Simulation summary

Task: estimate the PBEsol result for potassium fluoroselenite (KSeO2F) (P21/m, no. 11) (uniaxially strained by +0.8% along [100]).
Answer: strain-induced change in total energy 0.135 meV/atom and uniaxial tensile stress (negative in compression) 0.289 GPa